Simulation summary

r2SCAN meta-GGA predicts that Al1 N8 Ti7 (space group Fm-3m) has an E_form of -1.83 eV atom⁻¹.
r2SCAN meta-GGA gives chalcopyrite ZnSnP2 (without spin polarization) an E_form of -0.28 eV atom⁻¹. As measured, ZnSnP2 (I-42d) has a formation enthalpy of -86.6 kJ/mol.
G0W0 from r²SCAN (with r²SCAN's spin-orbit coupling added) predicts that K2 Se2 Zn1 (space group Ibam) has a calculated smallest direct gap from G0W0 with spin-orbit coupling of 3.91 eV and a calculated energy of the minimum direct gap above Eg in G₀W₀ with SO coupling of 0.00 eV.
r2SCAN meta-GGA gives a (110) slab of Fe12 Mn17 (space group I-43m) a vacuum work function of 4.13 eV.